Computed values

Q: What does MGGAC give for orthorhombic Rb2Cu2STe (space group Amm2) (remark: doubtful)?
A: The orientationally averaged effective hole mass (harmonic average) is 0.725 m_e.

Q: What does PBEsol give for chalcopyrite CdSnP2?
A: The effective mass of electrons is 0.04 m_e.
In the lab, CdSnP2 (I-42d) shows an electron mass of 0.036 m_e (chalcopyrite, 300 K).